According to r2SCAN+rVV10, chalcopyrite BeSnAs2 (110) (film 4.0 angstroms in thickness) has an ionization energy of 5.38 eV.

At the r2SCAN meta-GGA level, the Al(Zn) defect (site 2 of 2) in CdHgZn2S4 (space group P3m1, #156) (sublattice concentration 1/8) shows an a of 3.975 Å, a c lattice constant of 13.33 Å, an average of the 4 shortest interatomic distances from the doping site of 2.320 Å and a change in average atomic volume of 1.401 %.

According to GGA-PBEsol, Pb2MoWO8 (space group I-4, #82) has an average high-frequency dielectric constant of 5.306, a directionally averaged long-wavelength refractive index of 2.303 and a birefringence (n_e − n_o) of -0.089.

At the GGA-PBE level, ordered CdSe0.25S0.75 (space group Pm-3m, #221) shows a cell volume per atom of 21.5 Å^3/atom.

At the MACE-MPA-0 (machine-learned potential) level, the neutral C(i) defect in GeSi2C2Sn (space group I-4m2, #119) (54 atoms per supercell, pure elements as reference) (remark: doubtful: it relaxed to a cell whose proportions differ from the given one's by over 8%) shows a formation energy of 2.57 eV.

According to PET-MAD-S 1.6 (machine-learned potential), Ba3TiMoO8 (space group R3m, #160) has a second-order elastic constant C11 of 68.22 GPa, a second-order elastic constant C12 of 69.35 GPa, a second-order elastic constant C13 of 52.20 GPa, a second-order elastic constant C33 of 166.9 GPa and a second-order elastic constant C44 of 20.41 GPa.

According to GGA-PBE, a film, in (110) orientation, of sodium selenide (Na2Se) (~10 Å thick, outermost Na replaced by Li) has an ionization energy of 5.25 eV.

At the DFT-LDA level, the neutral V(Mg) defect (site 3 of 3) in ordered Mg0.875Zn0.125O (space group Cmmm, #65) (calculated in a cell of 32 atoms) shows an average outward breathing displacement of the defect's nearest neighbours of 0.141 Å and a maximum atomic displacement in the host lattice of 0.204 Å.

At the GGA-PBE level, O substituting for N (site 1 of 6) in InGa3Al2N6 (space group Cm) (1 in 12) shows a substitution energy of -1.29 eV.

According to PBEsol+D3(BJ), In3P2Sb (space group Imm2, #44) has a cell volume per atom of 27.8 Å^3/atom.

According to HSE06@PBE, orthorhombic NaO4Cl (space group Cmcm) has a calculated minimum vertical band gap of 8.132 eV.

According to PBE+D3(BJ), the neutral V(Se) defect in 1T-titanium diselenide (space group P-3m1, #164) ((0001) biaxial strain ε = -3.6%, 27-atom cell, Ti-rich limit) has a formation energy of 0.87 eV.

At the GGA-PBE level, the neutral V(N) defect (next to 4 Hf and 2 Zr) in ordered Hf0.75Zr0.25N (space group I4/mmm, #139) (calculated in a cell of 32 atoms) shows an average outward breathing displacement of the defect's nearest neighbours of 0.016 Å and a maximum atomic displacement in the host lattice of 0.042 Å.

At the PBEsol+D3 level, the neutral V(Cl) defect in Na3Cl2Br (space group I4/mmm, #139) (30 atoms per supercell, pure elements as reference) (remark: doubtful: it includes the strain energy of another functional's geometry) shows a formation energy of 5.11 eV.

At the DFT-LDA level, Mg2Cd4Zn4TeS9 (space group R3m) (middle pair) (remark: doubtful: it includes the strain energy of another functional's geometry) shows a pair interaction energy (negative = attractive) of -1.038 eV.

At the r2SCAN meta-GGA level, the (100) face of calcium copper oxychloride (Ca2CuO2Cl2) (space group I4/mmm, #139) (film 9.6 angstroms in thickness) (remark: doubtful: it includes the strain energy of another functional's geometry) shows a surface energy γ of 0.93 J/m^2.

At the rev-vdW-DF2 level, L10 PdPt (110) (film 9.7 angstroms in thickness) (remark: doubtful: it includes the strain energy of another functional's geometry) shows a surface energy γ of 2.09 J/m^2.

According to HSE06 hybrid DFT, Pb4SnSe5 (100) (space group I4/mmm, #139) (film 4.3 angstroms in thickness) has a calculated minimum vertical band gap of 1.943 eV.

At the DFT-LDA level, B substituting for C (site 3 of 5) in SnSi4C5 (space group P3m1) (1 in 20) shows a substitution energy of 1.71 eV.

According to HSE03, hexagonal sodium phosphide (0001) (film 8.8 angstroms in thickness) has a calculated minimum vertical band gap of 0.869 eV.

According to GGA-PBE, the (010) surface of AlNbO4 (space group Cmmm) (6.6 Å film) has an ionization energy of 7.06 eV.

According to GGA-PBEsol, molybdenum phosphide (MoP) (space group P6_3/mmc, #194) has an a of 3.197 Å, a c lattice constant of 6.403 Å, a volumetric mass density of 7.439 g/cm³, an average distance from each atom to its closest neighbor of 2.443 Å and a minimum distance between any two atoms of 2.443 Å. When MoP (hexagonal, P-6m2) is measured, the density is 7.34 g/cm³ (298 K).

At the DFT-LDA level, an isolated sheet of ordered Sn0.25Ge0.75O (remark: doubtful: it relaxed to a cell whose proportions differ from the given one's by over 8%) shows an ionization energy of 5.58 eV.

According to DFT-LDA, Ge2MnTe4 (space group R3m, #160) has a net spin moment of 0.46 μB per atom.